Computed values

Within HSEsol, orthorhombic Mg5Ta3Zr in Imm2 is found to have a calculated band gap Eg of 0.00 eV.